zinc-blende gallium arsenide, Ga-site B next to a Ga vacancy defect (B_Ga–Vac_Ga), charge -1, spin 1, about Cs symmetry, nucleus: As with 3 Ga at 2.44 to 2.46 Å, 3.78 Å from the atom with the most spin, mean of 2 alike by r2SCAN on HSE06 geometries (remark: the isotropic part lacks core polarization; in a test radical the isotropic part was over 25% off the all-electron value) -> isotropic part of the ⁷⁵As hyperfine interaction 204 MHz, axial component T of the As-75 hyperfine tensor (A∥ = a_iso + 2T) 53.2 MHz